compound & case & theory & remark & result \\
\hline
P42/nmc Si:HfO$_2$ (12.5% Si on the cation sublattice, dopants filling adjacent (100) cation planes in sequence, indexed in the polar-phase cell) & supercell of Hf$_{28}$Si$_4$O$_{64}$, σ$_{ij}$ = 0 for all components & r2SCAN+rVV10 & the tetragonal cell is distorted, and is tetragonal only on average & mean Bader charge of Si 3.30 e; mean Bader charge of Hf 2.74 e; mean Bader charge of O -1.40 e \\
tetragonal (P42/nmc) Hf0.5Zr0.5O2 with Si on 6.25% of the cation sites & clamped to the polar phase's (111) plane at -1% biaxial strain, in its own lowest orientation, one quasi-random Hf15Zr15Si2O64 cell & r2SCAN+rVV10 & the tetragonal cell is distorted, and is tetragonal only on average & mean Bader charge of Si 3.31 e; mean Bader charge of Hf 2.73 e; mean Bader charge of Zr 2.70 e; mean Bader charge of O -1.38 e \\
tetragonal polymorph of ZrO$_2$ (P42/nmc) with silicon replacing 6.25% of the host cations & in-plane lattice fixed to the polar phase's (001) plane at -2% biaxial strain, most stable orientation of this phase, one Zr$_{30}$Si$_2$O$_{64}$ special quasirandom structure & r2SCAN+rVV10 & - & mean Bader charge of Si 3.31 e; mean Bader charge of Zr 2.69 e; mean Bader charge of O -1.37 e \\
O-deficient Si-doped monoclinic HfO$_2$ (P21/c), 6.25% of cations replaced by Si and 1.56% of O sites vacant without charge compensation & cell and ions relaxed to zero stress, single Hf$_{30}$Si$_2$O$_{63}$ SQS cell & r2SCAN+rVV10 & - & mean Bader charge of Si 2.62 e; mean Bader charge of Hf 2.72 e; mean Bader charge of O -1.38 e \\
tetragonal polymorph of HfO$_2$ (P42/nmc) with silicon replacing 6.25% of the host cations & in-plane lattice fixed to the polar phase's (111) plane at +2% biaxial strain, most stable orientation of this phase, one Hf$_{30}$Si$_2$O$_{64}$ special quasirandom structure & r2SCAN+rVV10 & the tetragonal cell is distorted, and is tetragonal only on average & mean Bader charge of Si 3.31 e; mean Bader charge of Hf 2.74 e; mean Bader charge of O -1.39 e \\
tetragonal (P42/nmc) ZrO2 with Si on 3.12% of the cation sites and uncompensated vacancies on 1.56% of the O sites & stress-free, one quasi-random Zr31SiO63 cell & r2SCAN+rVV10 & - & mean Bader charge of Si 3.30 e; mean Bader charge of Zr 2.66 e; mean Bader charge of O -1.36 e \\
tetragonal (P42/nmc) HfO$_2$ co-doped with 3.12 at.% Si and 3.12 at.% Sn (cation basis) & cell and ions relaxed to zero stress, single Hf$_{30}$SiSnO$_{64}$ SQS cell & r2SCAN+rVV10 & the tetragonal cell is distorted, and is tetragonal only on average & mean Bader charge of Si 3.31 e; mean Bader charge of Hf 2.74 e; mean Bader charge of Sn 2.59 e; mean Bader charge of O -1.38 e \\
antipolar orthorhombic (Pbca) ZrO2 with Si on 12.5% of the cation sites, with the dopants filling adjacent cation planes in turn, normal to the polar phase's a axis & supercell of Zr$_{28}$Si$_4$O$_{64}$, σ$_{ij}$ = 0 for all components & r2SCAN+rVV10 & - & mean Bader charge of Si 3.29 e; mean Bader charge of Zr 2.69 e; mean Bader charge of O -1.38 e \\
O-deficient Si-doped monoclinic ZrO$_2$ (P21/c), 6.25% of cations replaced by Si and 3.12% of O sites vacant without charge compensation & cell and ions relaxed to zero stress, single Zr$_{30}$Si$_2$O$_{62}$ SQS cell & r2SCAN+rVV10 & - & mean Bader charge of Si 2.14 e; mean Bader charge of Zr 2.66 e; mean Bader charge of O -1.36 e \\